DFT results

compound, space group, functional, share of the lattice thermal conductivity that is tunnelling between modes in r2SCAN with dispersion forces at 300 K [%], ratio of the best direction's lattice thermal conductivity to the worst's at 300 K by the Boltzmann equation in r2SCAN, lattice thermal conductivity in its worst direction at 300 K by the Boltzmann equation in r2SCAN [W/(m K)], "mean width of the phonons, as a share of their frequency, in r2SCAN with dispersion forces at 300 K [%]", mean lattice thermal conductivity at 300 K by the Boltzmann equation in r2SCAN [W/(m K)]
orthorhombic rubidium potassium indium arsenide (RbK2InAs2), Pbcm, Boltzmann equation in r2SCAN+rVV10, 20, 1.58, 0.65, 3.4, 0.82
monoclinic Cs4Si4Te3Se7, Cc, Boltzmann equation in r2SCAN+rVV10, 50, 1.51, 0.20, 3.8, 0.24